TiN(111) bearing a full monolayer of O on the next N sites, one third of them capped with H, vs. amorphous SiO$_{2}$ at 4.1 OH/nm², initial uptake of tricarbonyl(trimethylenemethane)ruthenium after the inhibitor trimethoxy(propyl)silane (100 Pa; a full layer wherever it stays), precursor at 10 Pa by transition-state theory on r2SCAN+rVV10 (no better than guessing on published processes) (remark: this method missed its lab check on sticking probabilities; first steps on ideal surfaces, not a film's selectivity; one patch of a glass that a learned potential made; the limits are for a further step that takes 1 s or no time; the reference surface relaxed to a lower form; the slab has a lower form; this approach missed its lab check on selectivity) -> lower end of the estimated range of log10 of the oxidised TiN versus SiO$_{2}$ uptake-rate ratio at 150 °C -15.1, lower end of the estimated range of log10 of the oxidised TiN versus SiO$_{2}$ uptake-rate ratio at 250 °C -12.0, lower end of the estimated range of log10 of the oxidised TiN versus SiO$_{2}$ uptake-rate ratio at 350 °C -6.2, upper bound of the log10 uptake-rate ratio of oxidised TiN to SiO$_{2}$ at 150 °C -10.2, upper bound of the log10 uptake-rate ratio of oxidised TiN to SiO$_{2}$ at 250 °C -6.6, upper bound of the log10 uptake-rate ratio of oxidised TiN to SiO$_{2}$ at 350 °C -1.4